Computed values

| Compound | Space group | Theory | Remark | Magnetic moment [μB per atom] |
|---|---|---|---|---|
| FeB2O3F2 | No. 13 | r2SCAN+U | the magnetic order is undecided | 0.50 |
| cubic antiperovskite Ca3SbN | - | DFT-r2SCAN | - | 0.00 |
| Ba4MnNbO9 | No. 3 | r2SCAN+U | - | 0.00 |
| LiRuIF5 | No. 2 | r2SCAN+rVV10 | - | 0.00 |
| alpha-GeTe | No. 160 | r2SCANh | - | 0.00 |
| ordered AsSe0.5S0.5 | No. 1 | rev-vdW-DF2 | - | 0.00 |
| CoO(OH) | R3m | r2SCAN+U | - | 0.00 |
| CdGeO3 perovskite | Pnma | DFT-r2SCAN | - | 0.00 |
| PbBiTh4N4 | No. 65 | r2SCAN+rVV10 | - | 0.00 |
| Cs3BiF6 | No. 14 | DFT-PBE | - | 0.00 |
| LiCoF4 | No. 14 | r2SCAN+U | - | 0.00 |
| OsO2F | No. 74 | DFT-r2SCAN | - | 0.00 |
| Pt2SeI2 | I-4m2 | optB86b-vdW | - | 0.00 |
| Mg(OH)2·2H2O | No. 119 | r2SCAN+D3 | - | 0.00 |
| YTeCl | P4/nmm | r2SCAN+rVV10 | - | 0.00 |
| NaZn4Sb3 | No. 194 | r2SCAN+rVV10 | - | 0.00 |
| Cs3Mo2Br9 | R3m | r2SCAN+rVV10 | - | 0.43 |
| RbAu2As4 | I4/mmm | r2SCAN+rVV10 | - | 0.00 |
| LaPdAsO | No. 129 | DFT-PBE | - | 0.00 |
| Li2Mg4GeAs2 | No. 156 | DFT-r2SCAN | - | 0.00 |
| Ra(PF6)2 | No. 5 | r2SCAN+rVV10 | - | 0.00 |
| K2MnS2 | No. 72 | r2SCAN+rVV10 | - | 0.00 |
| BiIrTe | P213 | DFT-r2SCAN | - | 0.00 |
| Th5Sn3 | P63/mcm | DFT-r2SCAN | - | 0.00 |